Computed values

Hf2ZrSn2Te10 (space group P-3m1) by optB88-vdW → density of states within about 0.4 eV of the Fermi energy 0.348 states/eV per atom
orthorhombic ZnCu₂GeS₄ (space group Ama2) by LDA → density of states within about 0.4 eV of the Fermi energy 0.317 states/eV per atom